{"formula": "diamond-cubic Ge", "sg": "Fd-3m", "case": "Cu on Ge's site, at the measured lattice, charge -1, spin 1, about C3v symmetry, nucleus: Ge with 4 Ge at 2.45 to 2.46 Å, 8.0 Å from the atom with the most spin, mean of 6 alike", "xc": "r2SCAN on HSE06 geometries", "remark": "the ground state is unsure; probably depends on the cell's size; sensitive to the k-mesh; the isotropic part lacks core polarization", "a_iso(⁷³Ge) [MHz]": -1.02, "⁷³Ge axial hyperfine parameter b (defined by A∥ = a + 2b) [MHz]": -0.55}
{"formula": "amorphous In-Ga-Zn-O (In:Ga:Zn = 10:1:1)", "case": "O atom (bonded to 2 In and 2 Zn; 3.25 Å from the defect) at an O vacancy (charge +2; the missing O was bonded to 2 In and 2 Zn; nearest metals Zn at 2.2 Å, In at 2.3 Å, In at 2.5 Å, Zn at 2.5 Å and In at 3.4 Å)", "xc": "LAK on r2SCAN geometries", "remark": "such values missed their lab check; a learned potential made the glass", "electric quadrupole coupling constant C_Q of the O-17 nucleus [MHz]": -1.51}
{"formula": "wurtzite AlN", "case": "scandium-on-aluminum substitution neighboring an aluminum vacancy, charge -2, spin 1/2, about C1 symmetry, nucleus: Sc with 5 N at 1.93 to 2.72 Å, part of the defect, 4.36 Å from the atom with the most spin", "xc": "HSE06 hybrid DFT", "remark": "transition-metal guests' couplings missed their lab check", "weakest principal component of the scandium-45 hyperfine interaction [MHz]": 0.07, "eigenvalue of the hyperfine matrix A(⁴⁵Sc) with the middle absolute value [MHz]": -0.40, "largest-magnitude principal ⁴⁵Sc HFCC [MHz]": -0.93, "core-polarization contribution to the ⁴⁵Sc isotropic hyperfine coupling constant [MHz]": -0.04}
{"formula": "rutile GeO2", "case": "cadmium-on-germanium substitution, net spin moment: 1 μB for charge -1, 0 μB for charge -2", "xc": "r2SCAN meta-GGA", "remark": "from an extrapolated curve; such barriers missed their lab check, and real ones can be far lower", "classical barrier for hole capture at charge state -2 (configuration-coordinate diagram) [eV]": 0.03}
{"formula": "amorphous In-Ga-Zn-O (In:Ga:Zn = 2:1:2)", "case": "In atom (bonded to 6 O; 2.37 Å from the defect) at an O vacancy (charge +2; the missing O was bonded to 2 In and 1 Zn; nearest metals In at 1.7 Å, In at 2.4 Å, Zn at 2.8 Å, Ga at 3.1 Å and Zn at 3.5 Å)", "xc": "HSE06 on r2SCAN geometries", "remark": "such values missed their lab check, which had only other elements; a learned potential made the glass", "indium-115 quadrupolar coupling C_Q [MHz]": -231}
{"formula": "ZrSi2", "sg": "Cmcm, #63", "case": "niobium-on-silicon substitution, lowest-energy inequivalent site", "xc": "r2SCAN meta-GGA", "remark": "not checked against measurements", "defect formation energy of dissolved Nb, chemical potentials fixed by bulk Nb and bulk Si [eV]": 1.34}
{"formula": "aqueous cleavage of the Si-O bond of Si(CH3)2-O in the ring Si(CH3)2O(SiH2O) (a cluster model of a low-k organosilicate) by water (helped by H3PO4)", "case": "3 additional explicit water molecules, 1 M etchant, associative mechanism", "xc": "ωB97M-V/SMD//B3LYP-D4", "remark": "this method missed its lab check", "G(reactant complex) − G(separated reactants) at 25 °C [kJ mol⁻¹]": 24.7, "relative Gibbs energy of the intermediate adduct (25 °C, separated reactants taken as zero) [kJ mol⁻¹]": 36.4, "ΔG‡ of TS2 (Si–O scission with 2 H transfers, 25 °C) measured from the separated reactants [kJ mol⁻¹]": 46.8}
{"formula": "ordered Hf0.5Zr0.5O2", "sg": "Pc, #7", "case": "gallium-on-hafnium substitution neighboring a gallium-on-hafnium substitution, polar orthorhombic phase, Hf and Zr in alternate (001) planes, charge -1, spin 1/2, about C1 symmetry, nucleus: Ga with 4 O at 1.90 to 1.97 Å, part of the defect, 2.7 Å from the atom with the most spin", "xc": "DD-PBE0 on HSE06 geometries", "remark": "this charge is never the stable one", "⁶⁹Ga quadrupole coupling constant [MHz]": 23.4, "net unpaired spin inside the atomic Voronoi polyhedron [electrons]": -0.001}
{"formula": "rupture of the silicon–oxygen bond of the low-k organosilicate model compound Si(CH3)3-OSiH3 by the combined action of H3PO4 and H3O⁺ in an aqueous medium", "case": "microsolvated by 3 additional H2O, c(preassociated etchant) = 1 mol/L, direct path without an adduct", "xc": "ωB97M-V/C-PCM//B3LYP-D4", "remark": "this method missed its lab check", "ΔG‡ at 25 °C (maximum rise in G from the reactants or any prior minimum) [kJ mol⁻¹]": 98.2, "log10 k (Eyring, per bond, k in s⁻¹, 25 °C, 1 M preassociated etchant)": -4.4}
{"formula": "amorphous In-Ga-Zn-O (In:Ga:Zn = 3:1:2)", "case": "O atom (neighbours Ga at 2.00 Å (which has 4 O), Ga at 2.07 Å (5 O), Zn at 2.14 Å (4 O), In at 2.16 Å (5 O); 2.42 Å from the defect) at an O vacancy holding one H (charge +1; as H on metal; the missing O was bonded to 3 In and 1 Ga; nearest metals Ga at 1.9 Å, In at 2.2 Å, In at 2.3 Å, In at 2.7 Å and Zn at 3.0 Å)", "xc": "LAK ΔSCF on r2SCAN geometries", "remark": "not checked against measurements; a learned potential made the glass; without the cell's charged background, about 0.2 eV higher per unit of positive charge", "O 1s core-level binding energy shift relative to the O average in the defect-free film [eV]": 0.18}
{"formula": "diffusion of Cu along the Ir(111)–α-quartz SiO2(0001) coincidence boundary, SiO2 being O-terminated", "case": "periodic interface cell with 13:4 surface cells, 13.9° between the lattices, SiO2 strain -0.4% × -0.4%", "xc": "RPBE", "remark": "the same calculation in r2SCAN missed its lab check; an idealized interface", "E_segr vs the solute in its ground-state site in bulk Ir (<0 = bound) [eV]": -1.09}
{"formula": "4H-SiC", "sg": "P63mc, #186", "case": "gallium-on-silicon substitution neighboring a silicon vacancy, Si(h) and Si(k) sites, total magnetization 3 μ_B (q = -2) and 2 μ_B (q = -3)", "xc": "r2SCAN + one-dimensional multiphonon theory with HSE06 coupling", "remark": "the spin is unsure; the pair isn't bound at some charges; from an extrapolated curve; such values missed their lab check badly, and real capture can be far faster", "electron capture cross-section σn at 300 K via direct multiphonon emission, defect charge q = -2 before capture [cm²]": 6.8e-21}
{"formula": "clean m-HfO2(-111)", "case": "C atom (in C3H7O; bonded to 3 H and C; one of 2 alike) of the adsorbed product of the step Ti(OiPr)4 → Ti(OiPr)3* + OiPr*, at a coverage of 0.76/nm²", "xc": "PBEsol ΔSCF on r2SCAN+rVV10 geometries", "remark": "its lab check passed, but had no case like this; the product may have lower forms", "C 1s BE (vs. E_vac of the adsorbate-free surface, one-point calibration to experiment) [eV]": 289.58}
{"formula": "HSi(NMe2)3 on the clean Pd(111) surface", "case": "molecular adsorbate, areal density 0.95 nm⁻²", "xc": "rev-vdW-DF2", "remark": "the same calculation in r2SCAN+rVV10 missed its lab check; partly dissociated, with a bond stretched by over 18%; at best metastable, as a reacted form is lower in r2SCAN+rVV10", "adsorption energy E_ads (negative = exothermic) [eV]": -1.49}
{"formula": "Mo(110), with half a layer of O in threefold hollows (2×1)", "case": "one impact of a neutral 35 eV Ar atom, incident along the normal, aimed at a point 0.1 Å from the highest Mo atom, on a line that passes 1.77 Å from O 1.1 Å above the top and 1.78 Å from O 1.1 Å above the top, slab at 0 K", "xc": "r2SCAN molecular dynamics", "remark": "not checked against measurements; one trajectory, not a mean", "kinetic energy of the scattered Ar [eV]": 10.70, "energy ratio E1/E0 of the scattered Ar projectile [%]": 30.6, "angle between the outgoing direction of the reflected Ar and the surface normal [deg]": 40, "θ_scat of reflected Ar (measured from the incident direction) [deg]": 140}
{"formula": "non-crystalline InGaZnO4 carrying 6.9 OH per nm² of surface", "case": "Al atom (in C2H5Al; bonded to C, and to 3 O of the surface) of the adsorbed product of the step O-H* + O-AlEt2* → (O)2AlEt* + C2H6 (earlier: AlEt3 monomer binds at O-H and loses Et as C2H6), at a coverage of 0.86/nm²", "xc": "r2SCAN ΔSCF on r2SCAN+rVV10 geometries", "remark": "its lab check passed, but had no case like this; one small patch, and a learned potential made the glass; the surface is metastable, as it has a lower form; its calibration, in a metal, may not carry over; the product may have lower forms", "Al 2p3/2 BE (vs. E_vac of the adsorbate-free surface, one-point calibration to experiment) [eV]": 78.00}
{"formula": "the aqueous cleavage of the Si-Ge bond of Si(OH)3-Ge(GeH3)3 (a cluster model of SiGe) by HF2⁻", "case": "3 further explicit waters, etchant at 1 mol/L, associative path", "xc": "B3LYP-D4/C-PCM", "remark": "this method missed its lab check; ωB97M-V's barriers for Ge and SiGe are far above those from measured etch rates", "free energy difference at 25 °C between the two points that fix the ωB97M-V barrier (upper minus lower) [kJ mol⁻¹]": 55.3}
{"formula": "Ni", "sg": "Fm-3m", "case": "interstitial B, ferromagnetic, under 1 bar each of B2H6 and H2, if no compound forms", "xc": "RPBE", "remark": "this method missed its lab check on heats of solution; beyond the dilute limit, so only a formal value", "base-10 logarithm of the solid solubility of boron at 100 °C in atoms per matrix atom": 3.8, "base-10 logarithm of the solid solubility of boron at 400 °C in atoms per matrix atom": 4.4, "base-10 logarithm of the solid solubility of boron at 800 °C in atoms per matrix atom": 4.7}
{"formula": "otherwise adsorbate-free GaAs(110) slab with an applied in-plane strain of +1.5%", "case": "reaction H* + H* → H2(g) (recombinative desorption) at two bonded surface atoms (Ga-H and As-H), in-plane supercell area 1.39 nm²", "xc": "rev-vdW-DF2//r2SCAN+rVV10", "remark": "not checked against measurements", "energy change of reaction, final state = separated products [eV]": 0.02, "ΔE_rxn (adsorbed products, before desorption) [eV]": -0.03, "E_des (product) [eV]": 0.05}
{"formula": "gaseous BMe2(NiPr2)", "case": "name: (diisopropylamino)dimethylborane", "xc": "binary-encounter-Bethe (BEB) theory on G0W0 levels//ωB97X-D3(BJ)", "remark": "not checked against measurements", "Maxwell-averaged electron ionisation rate coefficient ⟨σv⟩ at Te = 2 eV [m³/s]": 5.4e-16, "Maxwell-averaged electron ionisation rate coefficient ⟨σv⟩ at Te = 3 eV [m³/s]": 4.9e-15, "Maxwell-averaged electron ionisation rate coefficient ⟨σv⟩ at Te = 5 eV [m³/s]": 3.5e-14, "Maxwell-averaged electron ionisation rate coefficient ⟨σv⟩ at Te = 10 eV [m³/s]": 1.9e-13}
{"formula": "amorphous In-Ga-Zn-O (In:Ga:Zn = 1:2:1)", "case": "O atom (bonded to 2 In and 1 Ga at 1.79 to 2.25 Å), quenched sample no. 5, free of defects", "xc": "LAK on r2SCAN geometries", "remark": "such values missed their lab check; a learned potential made the glass", "electric quadrupole coupling constant C_Q of the O-17 nucleus [MHz]": 4.37}
{"formula": "bare hexagonal La2O3(0001) surface", "case": "reacted H2O2 (split into 2 × OH (on La)), at a coverage of 0.83/nm²", "xc": "r2SCAN on r2SCAN+rVV10 geometries", "remark": "other products may be lower", "adsorbate-induced VL shift vs. the surface before adsorption [eV]": -0.11}
{"formula": "amorphous In-Ga-Zn-O (In:Ga:Zn = 1:1:2)", "case": "O atom (bonded to 1 In, 1 Ga and 2 Zn; 3.06 Å from the defect) at interstitial H (charge -1; as a hydroxyl; nearest metals Ga at 2.3 Å, Zn at 2.4 Å, In at 3.0 Å, Ga at 3.1 Å and In at 3.1 Å)", "xc": "r2SCAN meta-GGA", "remark": "such values missed their lab check; a learned potential made the glass; it may ionize in a larger cell; metals trap two of the electrons, and in HSE06 such forms are almost never as stable as charge +1", "electric quadrupole coupling constant C_Q of the O-17 nucleus [MHz]": -3.06, "quadrupole asymmetry parameter η": 0.63}
{"formula": "structurally distorted (100)-oriented cubic TaN with a bare surface", "case": "N atom (bonded to H and 2 C, and to Ta of the surface) of intact adsorbed HNMe2, at a coverage of 0.65/nm²", "xc": "r2SCAN on r2SCAN+rVV10 geometries", "remark": "the thin slab distorts; the surface is metastable, as it has a lower form", "Bader charge on N in the ground state [e]": -1.19, "Bader atomic charge q(N) in the core-hole final state, hole charge counted [e]": -1.27, "ΔN_Bader of the adsorbate (core-hole state minus ground state, overestimates charge transfer)": 0.45}
{"formula": "an O vacancy holding one H in amorphous In2O3 (in cells of 150 atoms)", "case": "mean over sites, Fermi level at the conduction band minimum, against ½O2 and ½H2", "xc": "DD-PBE0", "remark": "a learned potential made the glass; not checked against measurements; some of its traps are shallow in r2SCAN, and may ionise in a larger cell", "charged-state formation energy (q = -1) [eV]": 4.77}
{"formula": "ordered In0.25Al0.75As", "sg": "P-43m, #215", "case": "yttrium-on-indium substitution, atomically ordered alloy", "xc": "DD-RSH-CAM", "nearest-neighbor Y-As distance (charge state 0) [Å]": 2.70, "magnitude of the Y displacement from its lattice site for defect charge 0 [Å]": 0.02}
{"formula": "outward B diffusion at NiSi(010) (Ni/Si termination)", "case": "b < a < c setting, 1.7 B/nm², from the most stable site 2.15–4.3 Å deep to the most stable site within 2.15 Å of the surface", "xc": "BEEF-vdW on rescaled rev-vdW-DF2 geometries", "remark": "not checked against measurements; the saddle leads to a state with a displaced host atom; not the effective barrier, as the route passes a lower minimum that would trap the atom", "transition-state energy relative to the initial state, excluding zero-point energy [eV]": 0.30}
{"formula": "monoclinic ZrO2", "case": "magnesium-on-zirconium substitution neighboring a nitrogen-on-oxygen substitution, charge 0, spin 1/2, on the O site with 3 Zr at a mean 2.09 Å, about C1 symmetry, nucleus: Zr with 6 O at 2.05 to 2.31 Å and 1 N at 2.26 Å, 2.26 Å from the atom with the most spin", "xc": "PBEsol on HSE06 geometries", "remark": "the isotropic part is numerically unsure by about 3 MHz; the isotropic part lacks core polarization", "isotropic component of the ⁹¹Zr hyperfine tensor [MHz]": 11.4}
{"formula": "a-In-Ga-O (cation ratio In:Ga = 1:5)", "case": "O atom (bonded to 2 In and 1 Ga; 3.02 Å from the defect) at an O vacancy holding one H (charge +1; as H on metal; the missing O was bonded to 3 Ga; nearest metals Ga at 1.7 Å, Ga at 2.1 Å, Ga at 2.2 Å, Ga at 3.4 Å and Ga at 3.6 Å)", "xc": "r2SCAN meta-GGA", "remark": "not checked against measurements; a learned potential made the glass; the structure isn't a minimum in HSE06; without the cell's charged background, about 0.2 eV higher per unit of positive charge; with the core hole its sign may differ", "ΔEB(O 1s, initial state) with respect to the pristine-film O average [eV]": -0.34, "O 1s binding energy shift in the initial-state approximation, relative to the same atom without the defect [eV]": 0.20}
{"formula": "MgO", "sg": "Fm-3m", "case": "F on O's site next to a vacancy of Mg, charge +1, spin 1, about Cs symmetry, nucleus: F with 5 Mg at 2.08 to 2.20 Å, part of the defect, 4.32 Å from the atom with the most spin", "xc": "r2SCAN on HSE06 geometries", "remark": "HSE06, which gave the structure, may spread the hole too far", "net unpaired spin inside the atomic Voronoi polyhedron [electrons]": -0.001}
{"formula": "a-In-Ga-O (cation ratio In:Ga = 1:2)", "case": "O atom (bonded to 1 In and 2 Ga; 3.85 Å from the defect) at an O vacancy holding two H (charge 0; as two H on metals; the missing O was bonded to 3 Ga; nearest metals Ga at 1.9 Å, Ga at 2.3 Å, Ga at 2.4 Å, Ga at 2.9 Å and Ga at 3.0 Å)", "xc": "HSE06 on r2SCAN geometries", "remark": "such values missed their lab check; a learned potential made the glass", "electric quadrupole coupling constant C_Q of the O-17 nucleus [MHz]": 5.37}
{"formula": "hydroxylated (001) face of anatase-phase TiO2 bearing 4.7 terminal OH groups per square nanometer", "case": "N atom (bonded to 2 C and Hf, and to Ti of the surface) of intact adsorbed HfCp(NMe2)3, at a coverage of 0.78/nm²", "xc": "r2SCAN+rVV10", "remark": "the real surface's full reconstruction is left out; at best metastable, as a reacted form is lower", "N-C bond distance [Å]": 1.48, "N-Hf bond distance [Å]": 2.21, "bond length between adsorbate N and surface Ti [Å]": 2.24, "height relative to the topmost heavy atom of the surface before adsorption [Å]": 0.7}